Calculated properties

a supported Co5 cluster on SiO2(101) in the α-cristobalite phase, terminated with 4.9 Si-H groups/nm² (most stable configuration found, no reaction with the surface) was studied in r2SCAN+rVV10 (remark: this method missed its lab check; may include a change of the surface itself; rests on an intact structure that is metastable against reacting with the surface; the heaped form may be barely stable, or a saddle; the reference is hcp Co, though this method puts fcc lower), where its energy per atom relative to the bulk metal equals 2.58 eV.

the transition state of the gas-phase protolysis Sn(CH3)4 + HCOOH → Sn(HCOO)(CH3)3 + CH4 (singlet path) was studied in ωB97X-D3(BJ), where its d(H–C) of the forming bond equals 1.33 Å and its Mayer bond order between the bond-forming H and C atoms equals 0.50.